Simulation summary

## a-In-Zn-O (cation ratio In:Zn = 1:2), Zn atom (bonded to 4 O; 3.81 Å from the defect) at an O vacancy (charge +2; the missing O was bonded to 2 In and 2 Zn; nearest metals Zn at 2.3 Å, Zn at 2.3 Å, In at 2.7 Å, In at 3.0 Å and Zn at 3.0 Å)
LAK on r2SCAN geometries results
remark: such values missed their lab check; a learned potential made the glass
quadrupole coupling C_Q of ⁶⁷Zn: 21.2 MHz

## the reaction NH3* → NH2* + H* on Ru/Si-terminated CsCl-type RuSi(110) precovered with 6.2 N per nm², 0.97 nm² cell
harmonic transition-state theory on r2SCAN+rVV10//rev-vdW-DF2 results
remark: the same calculation in rev-vdW-DF2 missed its lab check on clean surfaces' barriers; the surface itself rearranges; an adsorbed state may be short-lived
log10 of the backward rate constant in s⁻¹ (300 °C, per site at unit coverages): 5.4

## single C atom inserted into amorphous W2N, single cell, most stable site, W neighbors at 2.11, 2.14, 2.15, 2.21, 2.21, 2.21 Å, ZPE not included
RPBE on rescaled r2SCAN geometries results
remark: not checked against measurements; the glass itself settled at a site, which makes this unsure; a most stable site has a host atom moved to another place, and a lower one may have been missed; a learned potential made the glass
solution energy at the most stable site (per atom, from diamond): -0.84 eV

## zinc blende GaAs (F-43m), Cu_Ga–Li_i complex, most stable geometry for each charge state
DD-r2SCAN results
relaxation volume (charge 0): 1.3 Å³
slope of the formation energy with tensile biaxial strain in the (001) plane (charge 0, minimum over orientations): -7 meV/%
slope of the formation energy with tensile biaxial strain in the (001) plane (charge 0, maximum over orientations): -7 meV/%
slope of the formation energy with tensile strain under uniaxial stress along [110] (charge 0, minimum over orientations): -25 meV/%
slope of the formation energy with tensile strain under uniaxial stress along [110] (charge 0, maximum over orientations): 18 meV/%